First-principles data

NH3 adsorbed on bare TiN(111), ending in Ti, coverage 1.08 per nm², intact by r2SCAN+rVV10 (remark: the slab's magnetism is unchecked; the slab's magnetism is probably much exaggerated) → shortest N(adsorbate)-Ti(surface) bond length 2.25 Å, maximum change in N–H bond length upon adsorption 0.004 Å
hydroxylated monoclinic ZrO2(-111), with 4.5 bridging OH per nm², HfCl4 adsorbed on a full inhibitor layer of ethanol (bound by EtOH + OH* → C2H5O* + H2O; 4.5 per nm²), 1.33 nm² cell by r2SCAN+rVV10 (remark: not checked against measurements) → molecular adsorption energy (negative if bound) -0.45 eV
ZrSi2 (space group Cmcm), r2SCAN structure, axes c < a < b by r2SCAN+SOC + Boltzmann transport with a constant relaxation time (remark: the same calculation in r2SCAN missed its lab check on Hall coefficients for a constant mean free path; a component's sign depends on the scattering that is assumed; so anisotropic that a polycrystal's value can lie far from the mean) → 295 K ordinary Hall coeff. (low field, B along a, − for electrons, + for holes) -15.5 ×10⁻¹⁰ m³/C, ordinary Hall coefficient for B ∥ b and ω_cτ ≪ 1 at 295 K (R_H < 0 for electrons) -1.30 ×10⁻¹⁰ m³/C, ordinary weak-field Hall coefficient at 295 K with the field along the c axis (negative for electron-like carriers) -19.3 ×10⁻¹⁰ m³/C, orientationally averaged weak-field ordinary Hall coefficient at 295 K -12.1 ×10⁻¹⁰ m³/C
gas-phase dissociative electron attachment e⁻ + ZrCl(NMe2)2 → ZrCl(NMe2) + NMe2⁻ by ωB97M-V//ωB97X-D3(BJ) (remark: not checked against measurements; a ground state's spin is unsure) → thermochemical onset at 0 K 3.57 eV
NiAl (space group Pm-3m), W on Ni's site at the antiphase boundary on (110), with a shift of 1/2[1-11], after sliding sideways from the ideal structure by RPBE on r2SCAN geometries (remark: not checked against measurements) → ΔE_seg (site adjacent to the fault plane, nearest position, negative = segregation favored) -0.165 eV
clean Ru(0001), MoCl5 adsorbed on a full inhibitor layer of butanethiol (bound by BuSH → C4H9S* + ½ H2; 5.7 per nm²), 1.57 nm² surface unit cell, gas-phase pressure of 10 Pa by transition-state theory on optB88-vdW//r2SCAN+rVV10 (remark: not checked against measurements; each molecule is taken to wait as the bound ion; the adsorbed precursor is ionized, so this holds only at about one per cell; with estimated vibrations) → log10 of the fractional coverage of physisorbed or chemisorbed intact molecules in equilibrium with the gas at 400 °C, not counting reactions -2.3
Rh(acac)3 adsorbed on Rh(111) precovered with 5.7 CO per nm², 1.57 nm² cell, acac: acetylacetonate by rev-vdW-DF2 (remark: this method missed its lab check on clean surfaces) → binding energy to the surface (negative if bound) -2.45 eV, change in adsorption energy relative to the clean surface (positive = weaker binding) -0.01 eV
SiC (carborundum) (space group P6_3mc, #186), 4H, equibiaxial tensile strain in the (10-10) plane, out-of-plane stress relaxed by DFT-r2SCAN (remark: past the first instability in r2SCAN) → length of the most stretched Si–C bond at 16% biaxial strain 2.250 Å, length of the most stretched Si–C bond at 18% biaxial strain 2.329 Å, length of the most stretched Si–C bond at 20% biaxial strain 2.397 Å, length of the most stretched Si–C bond at 22% biaxial strain 2.487 Å, length of the most stretched Si–C bond at 24% biaxial strain 2.606 Å